First-principles data

Calculations on the (100) surface of Ba3Y2Cu2PtO10 in C2/m (ending in YO2 over O) with DFT-r2SCAN yield a surface energy of 1.22 J/m². With DFT-r2SCAN, we obtain for the (310) surface of usovite (Ba2CaMgAl2F14) (outermost layer 3 F, subsurface 2 F) a surface energy of 0.53 J/m². Calculations on the Be2(BO3)F(10-14) surface in #167 (outermost layer O, subsurface Be) with DFT-r2SCAN yield a surface energy of 0.85 J/m². With DFT-r2SCAN, we obtain for the TaNi4Pd(100) surface in #216 (outermost layer a half layer of Pd, subsurface 2 Ni) a surface energy of 2.61 J/m². Calculations on the (100) surface of Na4Ge2Se5 in P-1 (ending in half a plane of Na over Se and Na) with r2SCAN+rVV10 yield a surface energy of 0.35 J/m². With DFT-r2SCAN, we obtain for the (010) surface of CsSO3F in P21/c (ending in OF over Cs) a surface energy of 0.15 J/m². Calculations on the SrTi2O5(001) surface in #63 (outermost layer a half layer of SrO, subsurface O) with DFT-r2SCAN yield a surface energy of 0.75 J/m². With DFT-r2SCAN, we obtain for the dolomite CaMg(CO3)2(10-14) surface in #148 (outermost layer O, subsurface O and CaMgC2O2) a surface energy of 0.56 J/m². Calculations on the Heusler ScPd2Sn(100) surface (outermost layer a half layer of Pd, subsurface ScSn) with DFT-r2SCAN yield a surface energy of 1.46 J/m². Calculations on the Fe3Al(110) surface in #225 (outermost layer Fe3Al, subsurface Fe3Al) with DFT-r2SCAN yield a surface energy of 2.10 J/m². With DFT-r2SCAN, we obtain for the Heusler GdAg2In(111) surface (outermost layer a half layer of In, subsurface Ag) a surface energy of 1.24 J/m². Calculations on the Zr3Pd4(10-11) surface in #148 (outermost layer a half layer of Pd, subsurface Pd and Zr) with DFT-r2SCAN yield a surface energy of 1.82 J/m². Calculations on the half-Heusler ScPtSb(110) surface in #216 (outermost layer ScPtSb, subsurface ScPtSb) with DFT-r2SCAN yield a surface energy of 1.35 J/m². As measured, Ti (phase not stated) has a mean surface energy of 1.7 J/m² (high temperature, printed temperature unit doubtful). With DFT-r2SCAN, we obtain for the omega-Ti(10-11) surface (outermost layer Ti, subsurface Ti and Ti) a surface energy of 2.20 J/m². Calculations on the Pd5AlI2(001) surface in #139 (outermost layer I, subsurface 2 Pd) with r2SCAN+rVV10 yield a surface energy of 0.20 J/m². Calculations on the (01-12) surface of LaY2Cu2Al7 in R-3m (ending in CuAl2 over Y) with DFT-r2SCAN yield a surface energy of 1.41 J/m². With r2SCAN+U, we obtain for the MgVO3(111) surface in #63 (outermost layer O, subsurface O and MgV) a surface energy of 0.84 J/m². Calculations on the YIn(BO3)2(0001) surface in #148 (outermost layer a half layer of In, subsurface BO3) with DFT-r2SCAN yield a surface energy of 1.40 J/m². With DFT-r2SCAN, we obtain for the (01-12) surface of Mo6Fe7 in R-3m (ending in Mo2Fe2 over Fe, Mo, Fe, Mo, Fe, Mo2Fe2 and MoFe2) a surface energy of 2.66 J/m². With DFT-r2SCAN, we obtain for the CuAuSn(001) surface in #139 (outermost layer Sn, subsurface Au) a surface energy of 0.76 J/m². With DFT-r2SCAN, we obtain for the FeN2(100) surface in #58 (outermost layer N, subsurface Fe) a surface energy of 1.61 J/m². With r2SCAN+rVV10, we obtain for the TlSmSe2(0001) surface in #166 (outermost layer a half layer of Tl, subsurface Se) a surface energy of 0.33 J/m². Calculations on the AlRhO3(10-11) surface in #194 (outermost layer a half layer of Rh, subsurface 2 O) with DFT-r2SCAN yield a surface energy of 1.96 J/m². With DFT-r2SCAN, we obtain for the PuIr2Si2(100) surface in #129 (outermost layer PuIr2Si2, subsurface PuIr2Si2) a surface energy of 1.79 J/m².